DFT results

According to DFT (PBEsol), ZnCu2Au (space group P4/mmm, #123) has a Debye temperature (elastic) of 273.5 K. At the DFT (PBEsol) level, ReK2RbO4 (space group I-4, #82) shows a Debye temperature (elastic) of 223.4 K.